First-principles data

Formula & Functional & Remark & Result \\
\hline
a-Si$_2$Te$_3$ & r²SCAN+rVV10 & a learned potential made the glass; this method failed its lab check; its conductivities tend to be low & κ$_{AF}$ at 100 K 0.112 W m⁻¹ K⁻¹; κ$_{AF}$ at 150 K 0.120 W m⁻¹ K⁻¹; κ$_{AF}$ at 200 K 0.124 W m⁻¹ K⁻¹; κ$_{AF}$ at 250 K 0.127 W m⁻¹ K⁻¹; κ$_{AF}$ at 400 K 0.130 W m⁻¹ K⁻¹; κ$_{AF}$ at 500 K 0.130 W m⁻¹ K⁻¹ \\
a-In–Mg–Sn–Hf–O (13.8 at.% In, 11.4 at.% Mg, 9.1 at.% Sn, 5.1 at.% Hf and 60.6 at.% O) & r²SCAN+rVV10 & a learned potential made the glass; this method failed its lab check; its conductivities tend to be low & κ$_{AF}$ at 600 K 0.954 W m⁻¹ K⁻¹ \\
a-Ti–Mg–O (23.7 at.% Ti, 14.5 at.% Mg and 61.8 at.% O) & r²SCAN+rVV10 & a learned potential made the glass; this method failed its lab check; its conductivities tend to be low & κ$_{AF}$ at 600 K 1.54 W m⁻¹ K⁻¹ \\
amorphous Si61Y39 oxide & r²SCAN+rVV10 & a learned potential made the glass; this method failed its lab check; its conductivities tend to be low & κ$_{AF}$ at 100 K 0.401 W m⁻¹ K⁻¹; κ$_{AF}$ at 150 K 0.532 W m⁻¹ K⁻¹; κ$_{AF}$ at 200 K 0.620 W m⁻¹ K⁻¹; κ$_{AF}$ at 250 K 0.683 W m⁻¹ K⁻¹; κ$_{AF}$ at 400 K 0.793 W m⁻¹ K⁻¹; κ$_{AF}$ at 500 K 0.833 W m⁻¹ K⁻¹ \\